Cd3Mn3Se4Te2 in P3m1; HISS (remark: not the ground state); computed energy gap: 1.13 eV